First-principles data

According to PBE0, monoclinic PbGe2Cl6 (C2/m) ([100] axis strained uniaxially by -3%) has a calculated band gap of 4.45 eV. According to LDA, VSe (P63/mmc) (-2.4% biaxial strain in the (10-10) plane) (remark: not the ground state) has a magnetization M of 1.23 μ_B/atom. At the r²SCAN level, tetragonal Al4CoRh2 (P4/mmm) shows a volume per atom of 14.1 Å³ per atom. According to HSE06, trigonal In5Au3Ni3Pd (P3m1) has a calculated band gap of 0.00 eV.